PBEsol on HSE06 geometries predicts that Mo_i in 4H-silicon carbide (P63mc) (4H polytype, charge +2, spin 1, about Cs symmetry, nucleus: Si with 4 C at 1.88 to 1.89 Å, 3.66 Å from the atom with the most spin, mean of 2 alike) (remark: the ground state is unsure; the isotropic part lacks core polarization) has an isotropic part of the ²⁹Si hyperfine tensor of -5.54 MHz and an anisotropic part b of the silicon-29 hyperfine interaction (where A∥ = a + 2b) of -0.73 MHz.